Computed values

According to DFT-PBEsol, V_C[0] in CSi3 [P-4m2, #115] (C-rich case, periodic cell with 32 atoms) has a defect formation enthalpy ΔH_f of 0.90 eV.
According to DFT-HSE06, wurtzite CuCl(11-20) [P63mc, #186] (t_film = 3.7 Å) has a calculated minimum direct band gap of 3.324 eV. In the lab, bulk CuCl (sphalerite, F-43m) shows a band gap of 3.4 eV (4.2 K, direct).
At the DFT-PBE level, a neutral Zn vacancy (site 2 of 3) in Mg2Zn3S5 [Cm] (30-atom cell) shows a cell spin magnetic moment of 1.997 μB and a largest on-site spin moment of 0.295 μB.
According to DFT-PBE, a two-dimensional (2D) nanosheet of CdInAlS4 has a unit-cell parameter a of 3.884 Å and a z_max − z_min of the atomic positions of 9.518 Å.
According to DFT-PBEsol, Fe2RuPb(110) [Fm-3m, #225] (t_film = 4.3 Å) has a surface energy per unit area of 0.83 J/m^2.
According to DFT-PBEsol, SnGeSi2C4 [Pm] has a volume of 12.1 A^3/atom.
According to DFT-PBEsol, W3Mo(010) [Cmmm, #65] (t_film = 8.9 Å) has an electron work function of 4.84 eV.
According to PW91, B33 ZrNi(001) (t_film = 8.1 Å) has an electron work function of 3.38 eV.